Computed values

Compound & Case & Functional & Remark & Smallest pseudocubic lattice constant [Å] & b$_{pc}$ (a$_{pc}$ ≤ b$_{pc}$ ≤ c$_{pc}$) [Å] & Length of the longest pseudocubic cell edge [Å] \\
\hline
ZrO$_{2}$:Sc (Pca2₁, 6.25% cation-site substitution, 1.56% of O sites vacant for charge balance) & Zr$_{30}$Sc$_{2}$O$_{63}$ SQS supercell, one configuration, matched to the polar phase's (111) plane at -3% biaxial strain, own lowest-energy orientation & DFT-LDA & not checked against measurements & 4.969 & 4.999 & 5.134 \\